Computed values

AlSi31C32 in P-43m, no spin; r²SCAN; cell volume per atom 10.4 Å3/atom
thortveitite-type Mg2As2O7 in C2/m; r²SCAN; theoretical density 3.97 g cm⁻³; E<sub>hull</sub> (compound itself excluded from the hull) -3 meV/atom; atomisation energy per atom 4.69 eV per atom [measured: density 3.982 g/cm³ (thortveitite type, directly measured density)]